First-principles data

formula, case, method, remark, result
amorphous SiO2 with 4.1 OH per nm², "MoO2Cl2 adsorbed on a full inhibitor layer of butylphosphonic acid (bound by BuPO3H2 + OH* → PC4H10O3* + H2O; 3.4 per nm²), 1.45 nm² cell", r2SCAN+rVV10, one patch of a glass that a learned potential made; the slab has a lower form, shortest distance from the molecule's Mo to an inhibitor's O 2.31 Å; height of the precursor's Mo above the undisturbed layer's top heavy atom -1.9 Å; net Bader charge of the adsorbed molecule -0.06 e
bare (110) face of molybdenum, "MoO2Br2 adsorbed on a full inhibitor layer of acetic acid (bound by AcOH → C2H3O* + O* + ½ H2; 3.9 per nm²), surface cell area 1.54 nm²", r2SCAN+rVV10, -, shortest distance from the molecule's Mo to an inhibitor's O 2.11 Å; shortest distance from the molecule's O to the surface's Mo 2.07 Å; height of the precursor's Mo above the undisturbed layer's top heavy atom -0.4 Å; net Bader charge of the adsorbed molecule -0.82 e